Sb₂SeTe₂, P substituting for Se (P_Se) in a sheet, on 1 of 7 sublattice sites | PW91 | calculated widest gap near the Fermi level: 0.785 eV | calculated gap between filled and empty levels: 0.000 eV
InSb(110) slab, thickness t = 9.1 Å | RPBE (remark: doubtful: it includes the strain energy of another functional's geometry) | surface energy: 0.27 J/m2
SnSi4C5 [P3m1], neutral Cu interstitial, 30-atom cell, from the pure elements | DFT-r2SCAN (remark: doubtful: it includes the strain energy of another functional's geometry) | formation energy: 4.94 eV
tetragonal Si₃C [P-4m2], Ga substituting for Si (Ga_Si) (next to 2 C), 1-in-24 doping, with +1.2% equibiaxial strain parallel to (001) | GFN1-xTB (tight binding) | density of states within about 0.4 eV of the Fermi level: 0.206 states/eV per atom
pyrite-type OsS₂ [Pa-3], Cl substituting for S (Cl_S), on 1 of 32 sublattice sites | DFT-PBEsol (remark: doubtful: the average over energy may be far from the value at the Fermi level itself, and can even change the other way) | density of states within about 0.4 eV of the Fermi level: 0.053 states/eV per atom
rhombohedral HfZr₃CN₃ [R3m] | DFT-r2SCAN | density of states within about 0.4 eV of the Fermi level: 0.260 states/eV per atom
ullmannite-type PdSbS, Sn substituting for Sb (Sn_Sb), on 1 of 8 sublattice sites | DFT-r2SCAN | lattice constant a: 6.233 Å | mean distance from the doped site to its 4 nearest neighbours: 2.629 Å | change in volume per atom: -0.403 %
Cs2SiF6 [Fm-3m], neutral Cs vacancy, 36-atom cell, from the pure elements | DFT-PBEsol | formation energy: 7.10 eV
NiAs-type NiBi(11-20) slab, thickness t = 8.2 Å | DFT-r2SCAN | mean distance to the nearest neighbour: 2.599 Å | distance between the film's outermost nuclei: 6.247 Å | shortest distance between two atoms: 2.567 Å
monoclinic In₃AlGa₂P₃As₃(010) slab [Cm], thickness t = 18.3 Å | PBEsol+D3 (remark: doubtful: it includes the strain energy of another functional's geometry) | surface energy: 0.74 J/m2
TiNbSi4 [F222], (110) surface, 4.1 Å film | DFT-PBEsol | surface energy: 2.17 J/m2
Cd2Hg3SeTe4 [Imm2], (100) surface, 4.6 Å film | DFT-PBE | electron affinity: 3.65 eV
hexagonal ZrMoS₄ [P-6m2], neutral S on the Mo site (S_Mo), 24 atoms per supercell | rev-vdW-DF2 (remark: doubtful: the average over energy may be far from the value at the Fermi level itself, and can even change the other way) | density of states within about 0.4 eV of the Fermi level: 0.362 states/eV per atom
ordered GeS₁.₅Se₀.₅, Te substituting for S (Te_S) (site 2 of 3) in a sheet, on 1 of 18 sublattice sites | DFT-HSE06 | calculated widest gap near the Fermi level: 0.838 eV | calculated gap between filled and empty levels: 0.838 eV
Ge4H, sheet, with Br for the outermost H | PBE+D3(BJ) | work function: 5.49 eV
orthorhombic Hf₂ZrTiO₈ [Pmm2], neutral missing Hf atom (v_Hf) (site 1 of 2), 24 atoms per supercell | DFT-PBE (remark: doubtful: the moment doesn't fit the electron count, so bands are partly filled on this k-mesh) | net spin moment of the cell: 3.372 μB | largest spin moment on one atom: 0.555 μB
tetragonal RhCuAl₂(110) slab [P4/mmm], thickness t = 6.3 Å | DFT-PBEsol | density of states within about 0.2 eV of the Fermi level: 0.441 states/eV per atom
monoclinic ordered Hf₀.₅Ti₀.₅O₂ [P2₁/m], neutral missing O atom (v_O) (next to 2 Hf and 1 Ti), 24-atom host supercell, chemical potentials taken from the elemental phases | DFT-PBE | formation energy: 5.31 eV
GaSb, neutral missing Sb atom (v_Sb), 32-atom host supercell, Ga-rich regime | PET-MAD-S 1.6+D3(BJ) (machine-learned potential) | formation energy: 3.18 eV
tetragonal ordered CdTe₀.₅Se₀.₅ [P-4m2] | PET-OMAD-S (machine-learned potential) | elastic Debye temperature: 164.2 K
TaIrTe₄, Nb substituting for Ta (Nb_Ta) in a sheet, 16.7% Nb-doped | DFT-r2SCAN | height between the outermost atoms: 3.995 Å | mean distance from the doped site to its 8 nearest neighbours: 2.892 Å | change in area per atom: -0.031 %
orthorhombic NiAsP [Pca2₁] | MACE-MPA-0 (machine-learned potential) (remark: without LO-TO splitting) | highest zone-center phonon frequency: 329 cm-1
Sc3GaC [Pm-3m], neutral Sc-on-Ga antisite, 35-atom cell | DFT-PBE | mean outward shift of the defect site's first shell of neighbours: 0.071 Å | largest shift of a host atom: 0.100 Å
trigonal MgCdZn₂O₄ [P3m1] | DFT-PBEsol | volume: 12.8 Å³/atom
Bi5Si3 [Pm-3m] | DFT-PBEsol | highest zone-centre vibration of the computed cell: 133.8 cm⁻¹
cubic Fe [Fm-3m] | revPBE (remark: doubtful) | density of states within about 0.2 eV of the Fermi level: 1.613 states/eV per atom | mean Fermi velocity: 3.755 10⁵ m/s
2H-WTe₂, two-dimensional crystal, 3L | PBE0@PBE | calculated smallest direct gap: 2.195 eV
rorisite (CaFCl) [P4/nmm], neutral native Cl interstitial (Clᵢ), 48 atoms per supercell | DFT-PBE | largest shift of a host atom: 0.600 Å
trigonal Ga₅AlSb₆ [P3m1], neutral missing Sb atom (v_Sb) (site 1 of 6), 36 atoms per supercell | DFT-PBE (remark: doubtful) | net spin moment of the cell: 0.141 μB | largest spin moment on one atom: 0.014 μB
HfTi2N2O [I4mm], (110) surface, 8.7 Å film | SevenNet-0 (machine-learned potential) | surface energy: 1.17 J/m2
orthorhombic FeTeSe [Pmn2₁], neutral missing Fe atom (v_Fe), 24 atoms per supercell | DFT-PBE (remark: doubtful: the moment doesn't fit the electron count, so bands are partly filled on this k-mesh) | net spin moment of the cell: 1.365 μB | largest spin moment on one atom: 0.325 μB
Ga5AsSb4 [I-4] | MACE-MPA-0 (machine-learned potential) | formation energy: -0.19 eV/atom